Formula  Symmetry  Method  Result
ZnY2O2  I4/mmm  r2SCAN meta-GGA  width of the transparency window above the lowest plasmon 0.34 eV; hyperbolic bandwidth 0.89 eV; chroma 11; lightness in CIE L*a*b* colour space 70; color coordinate a* 11; CIELAB b* -3
Rb2Te7  P4/m  r2SCAN+rVV10  width of the transparency window above the lowest plasmon 0.28 eV; hyperbolic bandwidth 2.41 eV; chroma 0.00; lightness in CIE L*a*b* colour space 84; color coordinate a* 0.00; CIELAB b* 0.00
BiY2O2  I4/mmm  r2SCAN+rVV10  width of the transparency window above the lowest plasmon 0.41 eV; hyperbolic bandwidth 1.97 eV; chroma 48; lightness in CIE L*a*b* colour space 70; color coordinate a* 25; CIELAB b* 41
AuNaK  Pnma  r2SCAN meta-GGA  width of the transparency window above the lowest plasmon 0.33 eV; hyperbolic bandwidth 0.00 eV; chroma 35; lightness in CIE L*a*b* colour space 77; color coordinate a* -5; CIELAB b* 35
Nb3ScS8  P-3m1  r2SCAN meta-GGA  width of the transparency window above the lowest plasmon 0.00 eV; hyperbolic bandwidth 0.71 eV; chroma 4; lightness in CIE L*a*b* colour space 64; color coordinate a* -1; CIELAB b* 4
Hf3SrS6  C2/m  r2SCAN meta-GGA  width of the transparency window above the lowest plasmon 1.06 eV; hyperbolic bandwidth 1.13 eV; chroma 23; lightness in CIE L*a*b* colour space 45; color coordinate a* 1; CIELAB b* -23
Cu2Li3S3  R-3m  r2SCAN meta-GGA  width of the transparency window above the lowest plasmon 2.30 eV; hyperbolic bandwidth 0.71 eV; chroma 11; lightness in CIE L*a*b* colour space 31; color coordinate a* -3; CIELAB b* -11
Na2SnBi  P4/mmm  r2SCAN+rVV10  width of the transparency window above the lowest plasmon 0.04 eV; hyperbolic bandwidth 1.26 eV; lightness in CIE L*a*b* colour space 87; minimum plasma frequency over polarization directions 3.37 eV; solar absorption efficiency of a flat surface 25 %; plasmonic figure of merit −ε′/ε″ at 633 nm 7.22
WO2F  P4/mmm  r2SCAN+rVV10  width of the transparency window above the lowest plasmon 0.97 eV; hyperbolic bandwidth 0.73 eV; chroma 33; lightness in CIE L*a*b* colour space 82; color coordinate a* -8; CIELAB b* 33
rock-salt yttrium monoselenide  Fm-3m  r2SCAN+rVV10  width of the transparency window above the lowest plasmon 0.00 eV; hyperbolic bandwidth 0.00 eV; chroma 47; lightness in CIE L*a*b* colour space 83; color coordinate a* 2; CIELAB b* 47
ZrPbCl2  P-6m2  r2SCAN+rVV10  width of the transparency window above the lowest plasmon 0.00 eV; hyperbolic bandwidth 2.41 eV; chroma 17; lightness in CIE L*a*b* colour space 67; color coordinate a* 9; CIELAB b* -14
Li7Zn5Ge3  P-43m  r2SCAN meta-GGA  width of the transparency window above the lowest plasmon 0.00 eV; hyperbolic bandwidth 0.00 eV; chroma 32; lightness in CIE L*a*b* colour space 58; color coordinate a* 30; CIELAB b* -13
BiZnF6  P4/m  r2SCAN+rVV10  width of the transparency window above the lowest plasmon 5.24 eV; hyperbolic bandwidth 0.46 eV; chroma 20; lightness in CIE L*a*b* colour space 34; color coordinate a* 5; CIELAB b* 20
YCaSe2  P4/mmm  r2SCAN meta-GGA  width of the transparency window above the lowest plasmon 1.55 eV; hyperbolic bandwidth 0.00 eV; chroma 39; lightness in CIE L*a*b* colour space 33; color coordinate a* 39; CIELAB b* -1
K2Ag2BH4  R3m  r2SCAN+rVV10  width of the transparency window above the lowest plasmon 0.15 eV; hyperbolic bandwidth 0.84 eV; chroma 7; lightness in CIE L*a*b* colour space 71; color coordinate a* 0.00; CIELAB b* 7
Ta2SiCS4  P-3m1  r2SCAN+rVV10  width of the transparency window above the lowest plasmon 0.00 eV; hyperbolic bandwidth 0.92 eV; chroma 9; lightness in CIE L*a*b* colour space 58; color coordinate a* -5; CIELAB b* -8
NaHfS2  R-3m  r2SCAN meta-GGA  width of the transparency window above the lowest plasmon 0.98 eV; hyperbolic bandwidth 1.30 eV; chroma 25; lightness in CIE L*a*b* colour space 39; color coordinate a* 19; CIELAB b* -15
ZnAg2Cl6  C222  r2SCAN+rVV10  width of the transparency window above the lowest plasmon 2.02 eV; hyperbolic bandwidth 1.53 eV; chroma 17; lightness in CIE L*a*b* colour space 66; color coordinate a* -2; CIELAB b* 17
Zn2NiLi6Si3  I-4m2  r2SCAN meta-GGA  width of the transparency window above the lowest plasmon 0.00 eV; hyperbolic bandwidth 0.00 eV; chroma 20; lightness in CIE L*a*b* colour space 62; color coordinate a* -8; CIELAB b* -19
ArZrCl3  P63/mmc  r2SCAN+rVV10  width of the transparency window above the lowest plasmon 2.76 eV; hyperbolic bandwidth 1.91 eV; chroma 41; lightness in CIE L*a*b* colour space 52; color coordinate a* 19; CIELAB b* 37
Os2O5Cl2  I4/mmm  r2SCAN meta-GGA  width of the transparency window above the lowest plasmon 0.02 eV; hyperbolic bandwidth 0.52 eV; chroma 21; lightness in CIE L*a*b* colour space 64; color coordinate a* -15; CIELAB b* 15
Na2TaWO6  P4/mmm  r2SCAN+rVV10  width of the transparency window above the lowest plasmon 2.19 eV; hyperbolic bandwidth 0.07 eV; chroma 17; lightness in CIE L*a*b* colour space 23; color coordinate a* 12; CIELAB b* -12
L12 Pd3Y  Pm-3m  r2SCAN meta-GGA  width of the transparency window above the lowest plasmon 0.00 eV; hyperbolic bandwidth 0.00 eV; chroma 10; lightness in CIE L*a*b* colour space 75; color coordinate a* 0.00; CIELAB b* -10
BiTi2NCl2  P2/m  r2SCAN meta-GGA  width of the transparency window above the lowest plasmon 0.00 eV; hyperbolic bandwidth 1.88 eV; chroma 5; lightness in CIE L*a*b* colour space 75; color coordinate a* -4; CIELAB b* 2